Computed values

[r²SCAN+rVV10] CsKSn2O3 (space group R-3m, rhombohedral): E_form = -1.59 eV per atom
[r²SCAN] TiTaC2 (space group R-3m): E_form = -0.90 eV per atom
[r²SCAN] Sn4GeSbI (space group F222, orthorhombic): E_form = -0.01 eV per atom
[r²SCAN+rVV10] Sc2Si2O7 (space group Pnma): E_form = -3.43 eV per atom
[r²SCAN+rVV10] Be3PdTe4 (space group P-4m2, tetragonal): E_form = -0.40 eV per atom
[rev-vdW-DF2] BiAsSe2S (space group R3m, rhombohedral): E_form = -0.24 eV per atom
[r²SCAN] Al2CN (space group Pmc21), no spin: E_form = -0.49 eV per atom
[r²SCAN+rVV10] K2NaInP2 (space group Ibam, orthorhombic): E_form = -0.59 eV per atom